Simulation summary

According to DFT (r2SCAN), Fe substituting for Ir in half-Heusler ZrIrAs [F-43m] (1 in 8) has a length of lattice vector a of 6.097 angstrom, an average bond length at the dopant site (8 nearest neighbors) of 2.569 angstrom and a ΔV/V (per-atom volumes) of -1.275 %.
At the DFT (PBEsol) level, a neutral Ga vacancy (next to 2 Co and 3 Ga) in LaCoGa6 [P4/mmm] (32-atom cell) shows an electronic density of states near the Fermi level (within about 0.4 eV) of 0.470 states/eV per atom.
At the hybrid DFT (HSE06) level, arsenic substituting for tin (site 2 of 3) in Pd5Sn7 [I4mm] (1 in 21) shows an electronic density of states near the Fermi level (within about 0.4 eV) of 0.316 states/eV per atom.
According to HISS, the (11-20) surface of Mg2SeTe [R-3m] (10.0 Å film) has a VBM depth below vacuum of 5.3 eV.
At the r2SCAN+D3(BJ) level, a neutral selenium-on-tungsten antisite defect (next to 4 S and 2 Se) in ordered WS1.5Se0.5 [Imm2] (24-atom cell) shows a calculated max. energy gap near EF of 0.476 eV and a calculated highest occupied to lowest unoccupied eigenvalue gap of 0.059 eV.
At the DFT (PBEsol) level, arsenic substituting for germanium in BaAuAl2Ge [I4mm] (1 in 5) shows an electronic density of states near the Fermi level (within about 0.4 eV) of 0.324 states/eV per atom.
According to DFT (PBEsol), SrSn2Se3 [Pmc21] (remark: without LO-TO splitting) has a highest Γ-point phonon frequency of 179 cm-1.
According to DFT (r2SCAN), HfFe4Ge6 [I-42m] has a calculated VBM–CBM gap of 0.4 eV.
At the vdW-DF level, a neutral vacancy on the niobium sublattice in trigonal LiNbO3 (40-atom cell, from the pure elements) (remark: doubtful: it includes the strain energy of another functional's geometry) shows a defect formation enthalpy ΔHf of 16.7 eV.
At the DFT (PBEsol) level, Ti5Co [P63/mmc] shows a single-crystal elastic constant C33 of 193.3 GPa, a single-crystal elastic constant C44 of 51.40 GPa, a Voigt-Reuss-Hill Poisson ratio ν_VRH of 0.322, a polycrystalline longitudinal sound velocity of 6.172 km s⁻¹, a polycrystalline transverse sound velocity of 3.162 km s⁻¹ and a Debye temperature ΘD from the average sound velocity of 423.2 K.
At the BEEF-vdW level, HfZrTaSe6 [R3] (remark: doubtful: it includes the strain energy of another functional's geometry) shows an E_form of -1.1 eV/atom.
At the rev-vdW-DF2 level, ordered Hf0.5Zr0.5TiSnS6 [P1] shows an E_form of -1.2 eV/atom.
At the DFT (r2SCAN) level, AlGa2S3 [Cm] (remark: doubtful: it includes the strain energy of another functional's geometry) shows a formation energy referenced to the C2/m phases of GaS and AlS of -11.78 meV/atom.
According to hybrid DFT (HSE06), zinc substituting for gallium in HfCuGaAl [Pmmm] (1 in 8) has a substitution energy of 0.6 eV.
At the DFT-LDA level, the neutral tellurium self-interstitial in TeSe2 [C2] (24-atom cell) shows a calculated max. energy gap near EF of 0.237 eV and a calculated highest occupied to lowest unoccupied eigenvalue gap of 0.237 eV.
At the DFT-LDA level, the (11-20) surface of Nb3V4Sn2 [P-3m1] (6.7 Å film) shows a calculated VBM–CBM gap of 0.0 eV.
At the HISS level, the (010) surface of Ta3O7F [Cmmm] (10.7 Å film) shows a VBM depth below vacuum of 7.1 eV.
According to DFT (PBEsol), the (100) CaTi2N3 surface [Immm] (9.9 Å film) has an E_vac − EF of 2.5 eV.
At the GAM level, Cr9Li2Si16 [C2] (middle pair) (remark: doubtful: the moment doesn't fit the electron count, so bands are partly filled on this k-mesh) shows a total magnetic moment per cell of 5.697 Bohr magnetons and a maximum local spin moment of 0.761 Bohr magnetons.
According to DFT (r2SCAN), Ru6IrAg [P4/mmm] has an electronic density of states near the Fermi level (within about 0.4 eV) of 1.132 states/eV per atom.
According to DFT (PBEsol), a (110) film of CaMgYZn (about 10 Å thick, with Sc for the outermost Ca) has an E_vac − EF of 3.4 eV.
According to r2SCAN+D3(BJ)-ATM, the (100) surface of Ag3AsS4 [Pmn21] (15.5 Å film) has a calculated direct gap Eg,dir of 1.355 eV.
At the r2SCAN+D3(BJ)+SOC level, chlorine substituting for sulfur in Ag3GeS4 [I-42m] (1 in 16) shows an electronic density of states near the Fermi level (within about 0.4 eV) of 0.481 states/eV per atom.
According to DFT (r2SCAN), the (110) Ir2Ni5Ga surface [Fmmm] (4.2 Å film) (remark: doubtful) has an E_vac − EF of 5.1 eV.
According to WC, ScRuCo2C [P4/mmm] has an electronic density of states near the Fermi level (within about 0.4 eV) of 0.578 states/eV per atom, an electron spin polarization in an energy window around EF of -23.71 % and a maximum local spin moment of 0.511 Bohr magnetons.
At the hybrid DFT (HSE06) level, the (101) Nb2Ni surface [I4/mcm] (11.4 Å film) shows a calculated VBM–CBM gap of 0.0 eV.
According to PBEsol+D3(BJ), BaHBr2 [P2/m] has a calculated max. energy gap near EF of 4.691 eV and a calculated highest occupied to lowest unoccupied eigenvalue gap of 4.691 eV.
According to OFR2, tantalum substituting for titanium in TiCoPtAl [I-4m2] (1 in 8) (remark: doubtful: the average over energy may be far from the value at the Fermi level itself, and can even change the other way) has an electronic density of states near the Fermi level (within about 0.4 eV) of 0.709 states/eV per atom.
According to PBEsol+DMFT, IrRhCoCu [P3m1] has a largest persistent d-electron local moment in the paramagnet of 0.971 Bohr magnetons, a largest instantaneous d-shell moment m_inst of 1.679 Bohr magnetons and a m*/m_band of 1.795.
At the BLYP level, ordered Hf0.25Zr0.25Ti1.5Ge [Amm2] shows a V/N of 18 Å³/atom.
At the PET-OMat-S (machine-learned potential) level, the (101) surface of Ru2PtAl3 [P4/mmm] (5.7 Å film) shows a surface energy σ of 2.3 J m⁻².
At the DFT (PBEsol) level, the (110) CsVS3 surface [P-1] (9.9 Å film) shows a VBM depth below vacuum of 3.8 eV.